Calculations on Ba2AgCuP2 (P-6m2) with PBEsol yield a formation energy of -0.8 eV/atom. With RPA@r2SCAN, we obtain for Cr1 Nb3 (#123) a formation energy of 0.1 eV/atom. Calculations on Ag2 Au1 Mg3 (#123) with MS-PBEl yield a formation energy of -0.4 eV/atom. Calculations on Ge4 Mo1 V1 (#12) with r2SCAN+SOC yield a formation energy of -0.1 eV/atom. Calculations on Cd1 Na2 S1 Sn1 Te3 (#8) with vdW-DF (remark: doubtful: it includes the strain energy of another functional's geometry) yield a formation energy of -0.6 eV/atom. With mBEEF, we obtain for Hf1 N4 Zr3 (#25) (remark: doubtful: it includes the strain energy of another functional's geometry) a formation energy of -1.8 eV/atom. Calculations on O1 S1 Te2 Zn4 (#111) with r2SCAN yield a formation energy of -0.7 eV/atom. Calculations on Ge4SF6 (R3) with SevenNet-l3i5+D3(BJ) (machine-learned potential) yield a formation energy of -1.8 eV/atom.